We ran PET-MAD-S 1.6 (machine-learned potential) on ordered HgS0.5Se0.5 in P3m1, trigonal and found that its formation energy per atom is -0.23 eV per atom.
We ran PBEsol on VTa3N4O4 in Cm, monoclinic and found that its formation energy per atom is -1.82 eV per atom.
We ran MACE-MPA-0 (machine-learned potential) on Pb2TiZrO6 in Amm2 (remark: doubtful: it relaxed to a cell whose proportions differ from the given one's by over 8%) and found that its formation energy per atom is -2.52 eV per atom.
We ran PBE on GaInCu2O4 in Pmma, orthorhombic and found that its formation energy per atom is -1.21 eV per atom.
We ran MACE-MPA-0 (machine-learned potential) on a sheet of Zr3SSe2Te3 (remark: doubtful: it includes the strain energy of another functional's geometry) and found that its formation energy per atom is -1.15 eV per atom.
When TiHfPb2O6 in P4/mmm, tetragonal is calculated with PBEsol, the formation energy per atom is -2.52 eV per atom.
When CoPd in R-3m is calculated with PET-OMat-S (machine-learned potential), the formation energy per atom is 0.10 eV per atom.
When α-CsSnI3 in Pm-3m is calculated with PBE+D3, the formation energy per atom is -1.28 eV per atom.